Within LDA, CsK₂SbO₄ in #121 (at 5 GPa) is found to have a calculated smallest direct gap of 2.973 eV. K₃TlF₄ in #221 was studied in DD-r2SCANH, where its calculated Eg equals 6.76 eV.